Formula & Space group & Functional & Remark & Result \\
\hline
V$_5$MgO$_{10}$ & P1 & r2SCAN+U and HSE06 & signs depend on the cell's orientation & piezoelectric coefficient e31 -0.31 C/m²; piezoelectric coefficient e32 -0.44 C/m²; piezoelectric coefficient e33 -0.57 C/m²; piezoelectric coefficient e34 -0.08 C/m²; piezoelectric coefficient e35 0.22 C/m²; piezoelectric coefficient e36 0.27 C/m² \\
Al$_2$ZnTe$_4$ & P-42m & r2SCAN+rVV10 and r2SCAN & signs depend on the cell's orientation & piezoelectric coefficient e14 0.07 C/m²; piezoelectric coefficient e36 0.07 C/m² \\
SnCd$_2$SiP$_4$ & I-4 & r2SCAN meta-GGA & signs depend on the cell's orientation & piezoelectric coefficient e14 0.16 C/m²; piezoelectric coefficient e15 0.00 C/m²; piezoelectric coefficient e31 -0.03 C/m²; piezoelectric coefficient e36 0.00 C/m² \\
Cu$_2$AsPO$_7$ & Cm & r2SCAN and HSE06 & signs depend on the cell's orientation & piezoelectric coefficient e31 0.46 C/m²; piezoelectric coefficient e32 0.30 C/m²; piezoelectric coefficient e33 -0.08 C/m²; piezoelectric coefficient e35 -0.07 C/m² \\
fresnoite (TiBa$_2$Si$_2$O$_8$) & - & r2SCAN meta-GGA & signs depend on the cell's orientation & piezoelectric coefficient e15 1.12 C/m²; piezoelectric coefficient e31 0.09 C/m²; piezoelectric coefficient e33 0.65 C/m² \\
Nb$_3$O$_7$F & Cm & r2SCAN meta-GGA & signs depend on the cell's orientation & piezoelectric coefficient e11 0.02 C/m²; piezoelectric coefficient e12 -0.03 C/m²; piezoelectric coefficient e13 0.01 C/m²; piezoelectric coefficient e15 0.05 C/m²; piezoelectric coefficient e24 0.04 C/m²; piezoelectric coefficient e26 0.06 C/m² \\
SnH5C2PO3 & Cc & r2SCAN+rVV10 and r2SCAN & signs depend on the cell's orientation & piezoelectric coefficient e31 -0.29 C/m²; piezoelectric coefficient e32 0.00 C/m²; piezoelectric coefficient e33 -0.42 C/m²; piezoelectric coefficient e35 0.00 C/m² \\
Li1 O4 P1 Rb2 & Cmc21, No. 36 & r2SCAN meta-GGA & signs depend on the cell's orientation & piezoelectric coefficient e15 -0.02 C/m²; piezoelectric coefficient e24 0.00 C/m²; piezoelectric coefficient e31 0.01 C/m²; piezoelectric coefficient e32 -0.03 C/m²; piezoelectric coefficient e33 0.07 C/m² \\